DFT results

Within r²SCAN with HSE06 band edges, niobium at the silicon position in zincblende Ge0.5Si0.5 is found to have a zero-phonon line for electron capture in charge state 0 of 0.59 eV.